formula & system & functional & remark & d33,f (clamped film, along c) [pm/V] \\
\hline
Hf0.75Zr0.25O2:Ge (Pca2₁, Ge on 6.25% of cation sites) & stress-free, one quasi-random Hf23Zr7Ge2O64 cell, single domain, axis 1 the long one and 3 along the polarization as counted from fluorite & HSE06 & not checked against measurements & -4.80 \\
w-GaN:Cr with Cr at 4.17% of cation sites & stress-free, one quasi-random Ga46Cr2N48 cell, single domain & r2SCAN & the same calculation in r2SCAN+rVV10 missed its lab check; the gap is narrow, which makes responses unsure & 2.10 \\
polar orthorhombic (Pca21) ZrO2 with Ca on 6.25% of the cation sites and Mo on 6.25% of the cation sites & stress-free, one quasi-random Zr28Ca2Mo2O64 cell, single domain, axis 1 the long one and 3 along the polarization as counted from fluorite & HSE06 & not checked against measurements & -6.48 \\